Calculated properties

## the second transition state in the aqueous cleavage of the Si-H bond of Si(SiH3)3-H (a cluster model of silicon) by HF, 2 further explicit waters, etchant at 1 mol/L, associative path; at this point: Si-H breaks and 2 H transfers
B3LYP-D4/C-PCM results
Si(central)–H(leaving) bond length: 1.741 angstrom
imag. freq. (abs. value): 884 1/cm

## saddle point for the gas-phase SiH(CH3)3 + PH3 → CH3Si(CH3)2PH2 + H2 protonolysis reaction, singlet PES
ωB97X-D3(BJ) results
Si···H separation in the bond undergoing cleavage: 1.92 angstrom
breaking-bond Si-H MBO: 0.39
H···P separation in the bond undergoing cleavage: 1.51 angstrom
breaking-bond H-P MBO: 0.72
forming Si–P bond length: 2.35 angstrom
Mayer's bond order for the nascent silicon-phosphorus bond: 0.82

## the intermediate in the aqueous oxidation of the Si-H bond of Si(SiH3)(OH)2-H (a cluster model of silicon) by H2SO5, 3 further explicit waters, etchant at 1 mol/L, its parts already together, multistep oxidation; at this point: adduct
B3LYP-D4/C-PCM results
Si(central)–H(leaving) bond length: 1.474 angstrom

## the reactant complex of the gas-phase oxidative addition TaHCp2 + SiH4 → TaH2(SiH3)Cp2, triplet
ωB97X-D3(BJ) results
interatomic distance R(Si-H) for the bond cleaved during the reaction: 1.48 angstrom
Si-H Mayer bond order (bond broken by the reaction): 0.92
d(Ta–Si) for the bond formed by the reaction: 3.97 angstrom
Mayer bond index of the Ta-Si bond that the reaction creates: 0.06
d(Ta–H) for the bond formed by the reaction: 3.38 angstrom
Mayer bond index of the Ta-H bond that the reaction creates: 0.02

## second transition state in the aqueous oxidation of the Si-H bond of SiF3-H by H2O2 with F⁻, 3 further explicit waters, etchant at 1 mol/L, its parts already together, multistep oxidation; at this point: Si-O forms and H transfer
B3LYP-D4/C-PCM results
Si(central)–H(leaving) bond length: 1.465 angstrom
imag. freq. (abs. value): 43 1/cm
forming Si–O bond distance: 2.806 angstrom
forming bond–leaving group bond angle: 71 °

## reactant complex of the gas-phase ligand exchange SiH(CH3)2(N(CH3)2) + Al(CH3)3 → Si(CH3)3(N(CH3)2) + AlH(CH3)2, calculated as a singlet
ωB97X-D3(BJ) results
interatomic distance R(Si-H) for the bond cleaved during the reaction: 1.48 angstrom
Si-H Mayer bond order (bond broken by the reaction): 0.96
interatomic distance R(Al-C) for the bond cleaved during the reaction: 1.98 angstrom
Al-C Mayer bond order (bond broken by the reaction): 1.04
d(Si–C) for the bond formed by the reaction: 3.42 angstrom
Mayer bond index of the Si-C bond that the reaction creates: 0.04

## the gas-phase ligand exchange SiH2F2 + AlH3 → SiH3F + AlH2F
ωB97X-D3(BJ) results
Si–H internuclear separation for the new bond in the first-listed product: 1.48 angstrom
Mayer's bond order for the new silicon-hydrogen bond in the first-listed product: 0.95
Hirshfeld charge of Si in the first product: 0.43 e
Al-F distance (new bond, second product): 1.66 angstrom
Mayer bond order of the second product's new aluminum–fluorine bond: 1.08
Hirshfeld atomic charge of Al in the second reaction product: 0.61 e

## second transition state in the aqueous cleavage of the Si-H bond of Si(SiH3)2F-H (a cluster model of silicon) by acid hydrolysis with H3O⁺, 3 further explicit waters, etchant at 1 mol/L, associative path; at this point: Si-H breaks and 2 H transfers
B3LYP-D4/C-PCM results
Si(central)–H(leaving) bond length: 1.734 angstrom
imag. freq. (abs. value): 836 1/cm

## intermediate in the aqueous cleavage of the Si-H bond of SiH-H on an edge of a ten-atom cage cut from silicon and capped with H, as on a (100) face (a cluster model of silicon) by NH2O⁻, 3 further explicit waters, etchant at 1 mol/L, associative path; at this point: adduct
B3LYP-D4/C-PCM results
Si(central)–H(leaving) bond length: 1.501 angstrom
new-bond length d(Si–O): 1.889 angstrom
new bond–leaving group bond angle: 89 °

## the gas-phase ligand exchange SiH(CH3)2(N(CH3)2) + BH3 → SiH2(CH3)(N(CH3)2) + BH2CH3
ωB97X-D3(BJ) results
Si–H internuclear separation for the new bond in the first-listed product: 1.49 angstrom
Mayer's bond order for the new silicon-hydrogen bond in the first-listed product: 0.95
Hirshfeld charge of Si in the first product: 0.36 e
B-C distance (new bond, second product): 1.56 angstrom
Mayer bond order of the second product's new boron–carbon bond: 1.16
Hirshfeld atomic charge of B in the second reaction product: 0.18 e

## insertion SiH3N(CH3)2(g) + GeH2(g) → CH3N(CH3)SiH2GeH3(g)
ωB97X-D3(BJ) results
product Si-H distance for the bond that was broken: 3.27 angstrom
Mayer's bond order for the ruptured silicon-hydrogen bond in the reaction product: 0.00
interatomic distance R(Si-Ge) of the newly created bond in the product: 2.38 angstrom
Si–Ge Mayer bond order in the product (new bond): 0.94
interatomic distance R(Ge-H) of the newly created bond in the product: 1.54 angstrom
Ge–H Mayer bond order in the product (new bond): 0.96

## transition state in the aqueous oxidation of the Si-H bond of SiH2(SiH3)-H (a cluster model of silicon) by peracetic acid, 3 further explicit waters, etchant at 1 mol/L, one-step oxidation; at this point: Si-O forms, H-O forms, Si-H breaks, O-O breaks and H transfer
B3LYP-D4/C-PCM results
Si(central)–H(leaving) bond length: 1.570 angstrom
imag. freq. (abs. value): 704 1/cm
forming Si–O bond distance: 1.828 angstrom
forming bond–leaving group bond angle: 60 °

## transition state of the gas-phase silylation MoH2Cp2 + Si2Cl6 → MoH(SiCl3)Cp2 + SiHCl3, singlet PES
ωB97X-D3(BJ) results
forming Si–H bond length: 2.14 angstrom
Mayer's bond order for the nascent silicon-hydrogen bond: 0.28

## intermediate in the aqueous oxidation of the Si-H bond of Si(GeH3)3-H (a cluster model of SiGe) by H2O2 with NH3, 3 further explicit waters, etchant at 1 mol/L, its parts already together, multistep oxidation; at this point: adduct
B3LYP-D4/C-PCM results
Si(central)–H(leaving) bond length: 1.492 angstrom
new-bond length d(Si–O): 1.898 angstrom
new bond–leaving group bond angle: 90 °

## first transition state in the aqueous oxidation of the Si-H bond of SiH(SiH3)F-H (a cluster model of silicon) by peracetic acid, 3 further explicit waters, etchant at 1 mol/L, multistep oxidation; at this point: Si-O forms and H transfer
B3LYP-D4/C-PCM results
Si(central)–H(leaving) bond length: 1.482 angstrom
imag. freq. (abs. value): 174 1/cm
forming Si–O bond distance: 2.052 angstrom
forming bond–leaving group bond angle: 84 °